Computed values

At the GGA-PBEsol level, CrNi2Al (space group Pm-3m, No. 221) (remark: not the ground state) shows a formation enthalpy of -0.2 eV/atom.
At the HSE level, Na2MgTiS4 (space group I-42m) shows a formation enthalpy of -1.3 eV/atom.